Simulation summary

Formula & Case & Theory & Remark & Result \\
\hline
Langmuir–Hinshelwood step Co(tmeda)Cl2* + SiCl3* → Co(tmeda)Cl* + SiCl4* on Si-terminated CoSi2(111) & tmeda: tetramethylethylenediamine & harmonic transition-state theory on rev-vdW-DF2 & this method missed its lab check on barriers; close to its periodic image, so may depend on the cell's size; further bonds break past the saddle & log10 of the forward rate constant in s⁻¹ at 200 °C, per site at unit coverages 6.9; log10 of the forward rate constant in s⁻¹ at 300 °C, per site at unit coverages 7.9; log10 of the forward rate constant in s⁻¹ at 400 °C, per site at unit coverages 8.5 \\
SiH3Cl* → SiH2Cl* + H* on the Si-terminated TaSi2(10-12) surface with 3.9 N(CH3)2/nm² preadsorbed & 1.53 nm² surface supercell & harmonic transition-state theory on r2SCAN+rVV10//rev-vdW-DF2 & the same calculation in rev-vdW-DF2 missed its lab check on clean surfaces' barriers; a pose with a barely broken bond is lower; an adsorbed state may be short-lived; the saddle has no imaginary mode on a rigid slab; the layer rearranges into a higher form than its reference, and a lower one may exist & decadic logarithm of the forward rate coefficient in s⁻¹ at 200 °C 9.7; decadic logarithm of the forward rate coefficient in s⁻¹ at 300 °C 9.9; decadic logarithm of the forward rate coefficient in s⁻¹ at 400 °C 10.0 \\
reaction Ru(Me-amd)2(CO)2* → Ru(Me-amd)2(CO)* + CO* on Ru(10-15) precovered with 5.9 NH per nm² & 1.69 nm² cell, Me-amd: N,N'-dimethylacetamidinate & harmonic transition-state theory on optB88-vdW//rev-vdW-DF2 & the same calculation in rev-vdW-DF2 missed its lab check on clean surfaces' barriers; the layer rearranges into a higher form than its reference, and a lower one may exist; the search may have missed a lower arrangement of the layer; may be too fast, as any rise to the separated fragments isn't counted & decadic logarithm of the forward rate coefficient in s⁻¹ at 200 °C 9.1; decadic logarithm of the forward rate coefficient in s⁻¹ at 300 °C 9.7; decadic logarithm of the forward rate coefficient in s⁻¹ at 400 °C 10.2 \\
reaction Co(iPr-dad)2* → Co(CH3CH(CH3)NCHCNCH(CH3)CH3)(iPr-dad)* + H* on Co/Si-terminated CoSi(100) precovered with 10.2 H per nm² & 1.56 nm² cell, iPr-dad: 1,4-diisopropyl-1,4-diazabutadiene & harmonic transition-state theory on optB88-vdW//rev-vdW-DF2 & the same calculation in rev-vdW-DF2 missed its lab check on clean surfaces' barriers; may be too fast, as any rise to the separated fragments isn't counted & decadic logarithm of the forward rate coefficient in s⁻¹ at 200 °C -4.3; decadic logarithm of the forward rate coefficient in s⁻¹ at 300 °C -1.4; decadic logarithm of the forward rate coefficient in s⁻¹ at 400 °C 0.7 \\
reaction Ru(chd)(CO)3* → Ru(cyclo[CH2CHCHCHCHCH])(CO)3* + H* on Al/Ru-terminated RuAl(110) & chd: 1,3-cyclohexadiene & harmonic transition-state theory on RPBE//rev-vdW-DF2 & the barrier may be far too high, as the path may not begin at the reactant's lowest pose & decadic logarithm of the forward rate coefficient in s⁻¹ at 200 °C -1.7; decadic logarithm of the forward rate coefficient in s⁻¹ at 300 °C 1.2; decadic logarithm of the forward rate coefficient in s⁻¹ at 400 °C 3.2; common logarithm of the reaction probability per molecule striking the surface from the gas at 300 °C -7.7 \\
the reaction IrCp(CO)2* → IrCp(CO)* + CO* on Ir(211) precovered with 5.5 H per nm² & 1.82 nm² cell & harmonic transition-state theory on RPBE//rev-vdW-DF2 & an adsorbate's ring lies on the surface, and has nearly left its metal; may be too fast, as any rise to the separated fragments isn't counted & decadic logarithm of the forward rate coefficient in s⁻¹ at 200 °C 12.9; decadic logarithm of the forward rate coefficient in s⁻¹ at 300 °C 13.0; decadic logarithm of the forward rate coefficient in s⁻¹ at 400 °C 13.0 \\
reaction of adsorbed CoH with adsorbed H to give adsorbed Co and adsorbed H2 on the (0001) surface of cobalt & - & harmonic transition-state theory on optB88-vdW//rev-vdW-DF2 & the same calculation in rev-vdW-DF2 missed its lab check on barriers; the saddle is only one stage's, and another may be higher; DFT didn't follow the whole path & log10 of the forward rate constant in s⁻¹ at 200 °C, per site at unit coverages 4.3; log10 of the forward rate constant in s⁻¹ at 300 °C, per site at unit coverages 6.0; log10 of the forward rate constant in s⁻¹ at 400 °C, per site at unit coverages 7.2; log₁₀(k_−1/s⁻¹), reverse step, per site with θ = 1 for each reacting adsorbate, T = 300 °C 9.7 \\
dissociation of adsorbed CH3CH(CH3)OH into adsorbed CH3C(CH3)OH and H on CO-precovered Mo(110) (10.7 CO per nm²) & 1.12 nm² surface supercell & harmonic transition-state theory on RPBE//rev-vdW-DF2 & the barrier may be too high, as the path starts above the reactants' lowest state; the layer rearranges into a higher form than its reference, and a lower one may exist; the barrier may be too low, as DFT didn't follow the whole path; may be too fast, as any rise to the separated fragments isn't counted; the reactant is unbound in this method, so this means little & decadic logarithm of the forward rate coefficient in s⁻¹ at 200 °C -19.1; decadic logarithm of the forward rate coefficient in s⁻¹ at 300 °C -13.9; decadic logarithm of the forward rate coefficient in s⁻¹ at 400 °C -10.3 \\
reaction NiCp(NO)* → Ni(cyclo[CCHCHCHCH])(NO)* + H* on Ni/Si-terminated NiSi(111) precovered with 5.2 Cl per nm² & 1.16 nm² surface supercell & harmonic transition-state theory on optB88-vdW//rev-vdW-DF2 & the same calculation in rev-vdW-DF2 missed its lab check on clean surfaces' barriers; the layer rearranges into a higher form than its reference, and a lower one may exist; the barrier may be too high, as the path starts above the reactants' lowest state; the search may have missed a lower arrangement of the layer; may be too fast, as any rise to the separated fragments isn't counted & decadic logarithm of the forward rate coefficient in s⁻¹ at 200 °C -10.8; decadic logarithm of the forward rate coefficient in s⁻¹ at 300 °C -6.5; decadic logarithm of the forward rate coefficient in s⁻¹ at 400 °C -3.6 \\
the reaction Al(acac)Cl* → Al(acac)* + Cl* on Al/Cu-terminated η2-CuAl(001) (axes b < c < a) & acac: acetylacetonate & harmonic transition-state theory on RPBE//rev-vdW-DF2 & - & decadic logarithm of the forward rate coefficient in s⁻¹ at 200 °C 3.4; decadic logarithm of the forward rate coefficient in s⁻¹ at 300 °C 4.9; decadic logarithm of the forward rate coefficient in s⁻¹ at 400 °C 6.1; log₁₀(k_−1/s⁻¹), reverse step, per site with θ = 1 for each reacting adsorbate, T = 300 °C 10.1 \\
reaction Ti(C6H6)2* → Ti(cyclo[CCHCHCHCHCH])(C6H6)* + H* on Si-terminated C54-TiSi2(111) precovered with 5.5 I per nm² & 1.82 nm² surface supercell & harmonic transition-state theory on r2SCAN+rVV10//rev-vdW-DF2 & the same calculation in rev-vdW-DF2 missed its lab check on clean surfaces' barriers; the barrier may be too low, as DFT didn't follow the whole path; may be too fast, as any rise to the separated fragments isn't counted & decadic logarithm of the forward rate coefficient in s⁻¹ at 200 °C 3.3; decadic logarithm of the forward rate coefficient in s⁻¹ at 300 °C 4.9; decadic logarithm of the forward rate coefficient in s⁻¹ at 400 °C 5.9 \\
CH3C(CH3)NH* → CH3C(CH2)NH* + H* on Hf/N-terminated HfN(100) & - & harmonic transition-state theory on optB88-vdW//rev-vdW-DF2 & the same calculation in rev-vdW-DF2 missed its lab check on barriers; the barrier may be far too high, as the path may not begin at the reactant's lowest pose & decadic logarithm of the forward rate coefficient in s⁻¹ at 200 °C 3.7; decadic logarithm of the forward rate coefficient in s⁻¹ at 300 °C 5.5; decadic logarithm of the forward rate coefficient in s⁻¹ at 400 °C 6.8; log₁₀(k_−1/s⁻¹), reverse step, per site with θ = 1 for each reacting adsorbate, T = 300 °C -0.3; common logarithm of the reaction probability per molecule striking the surface from the gas at 300 °C 0.0 \\
elementary step CH3CHCHC* → CH3CCHC* + H* on the Al/Cu-terminated θ-CuAl2(101) surface & - & harmonic transition-state theory on optB88-vdW//rev-vdW-DF2 & the same calculation in rev-vdW-DF2 missed its lab check on barriers; the surface itself rearranges & decadic logarithm of the forward rate coefficient in s⁻¹ at 200 °C 3.5; decadic logarithm of the forward rate coefficient in s⁻¹ at 300 °C 5.3; decadic logarithm of the forward rate coefficient in s⁻¹ at 400 °C 6.5; log₁₀(k_−1/s⁻¹), reverse step, per site with θ = 1 for each reacting adsorbate, T = 300 °C 4.4 \\
reaction Rh(acac)(cod)* + O* → Rh(acac)* + cyclo[CH(O)CH2CH2CHCHCH2CH2CH]* on Rh(100) & acac: acetylacetonate, cod: 1,5-cyclooctadiene & harmonic transition-state theory on RPBE//rev-vdW-DF2 & close to its periodic image, so may depend on the cell's size; only an estimate, as no saddle converged & log10 of the forward rate constant in s⁻¹ at 200 °C, per site at unit coverages -12.0; log10 of the forward rate constant in s⁻¹ at 300 °C, per site at unit coverages -7.6; log10 of the forward rate constant in s⁻¹ at 400 °C, per site at unit coverages -4.6; log₁₀(k_−1/s⁻¹), reverse step, per site with θ = 1 for each reacting adsorbate, T = 300 °C -1.4 \\
reaction Zr(CH3CH(CH2)CH3)Cl3* + H* → ZrCl3* + CH3CH(CH3)CH3* on Al-terminated D023-ZrAl3(110) & - & harmonic transition-state theory on RPBE//rev-vdW-DF2 & - & log10 of the forward rate constant in s⁻¹ at 200 °C, per site at unit coverages 7.5; log10 of the forward rate constant in s⁻¹ at 300 °C, per site at unit coverages 8.6; log10 of the forward rate constant in s⁻¹ at 400 °C, per site at unit coverages 9.4; log₁₀(k_−1/s⁻¹), reverse step, per site with θ = 1 for each reacting adsorbate, T = 300 °C 4.5 \\
reaction SiCH3* → CH3* + Si* on Si-terminated IrSi(011) (axes b < a < c) precovered with 12.7 Si per nm² & 1.57 nm² surface supercell & harmonic transition-state theory on RPBE//rev-vdW-DF2 & the surface itself rearranges & decadic logarithm of the forward rate coefficient in s⁻¹ at 200 °C -4.4; decadic logarithm of the forward rate coefficient in s⁻¹ at 300 °C -1.4; decadic logarithm of the forward rate coefficient in s⁻¹ at 400 °C 0.8; log₁₀(k_−1/s⁻¹), reverse step, per site with θ = 1 for each reacting adsorbate, T = 300 °C -4.4 \\